Calculated properties

Compound, Symmetry, Method, D_calc [g/cm³], E_coh per atom [eV atom⁻¹]
NbCsN₂, "Fd3̄m, cubic", DFT (r2SCAN), 4.79, 5.18